| Compound | System | Functional | Highest occupied molecular orbital (HOMO) energy [eV] | Lowest unoccupied molecular orbital (LUMO) energy (state may be diffuse) [eV] | ΔG_solv (implicit solvent) [kJ/mol] | Dipole moment μ [D] |
|---|---|---|---|---|---|---|
| [WOF₃(OH)(H₂O)](aq) | six-coordinate, distorted octahedral, singlet spin state | ωB97M-V/SMD//B3LYP-D4 with no outer waters | -12.179 | -0.556 | -99.8 | 9.75 |